Simulation summary

## SnRhTe (P21/c), (010) biaxial strain, ε = +1.5%
DFT-PBEsol results
elastic strain energy: 5.856 meV per atom
avg. in-plane stress (+ = tension): 2.863 GPa

## Al2AgCuS3Te (Pm)
DFT (LDA) results
remark: doubtful: it includes the strain energy of another functional's geometry
total energy minus that of the P1 configuration in which 67% of pairs are unlike: 76.07 meV per atom

## Hf3Te2 (I4/mmm), uniaxial [100] strain of +0.75%
vdW-DF2 results
cell volume per atom: 28.0 Å^3/atom

## sodalite-type Al6Sr4O12S
DFT-PBEsol results
VRH shear modulus G: 28.54 GPa
VRH-averaged elastic modulus E: 77.21 GPa
elastic constant C11: 117.1 GPa
elastic constant C12: 72.40 GPa
elastic constant C44: 33.63 GPa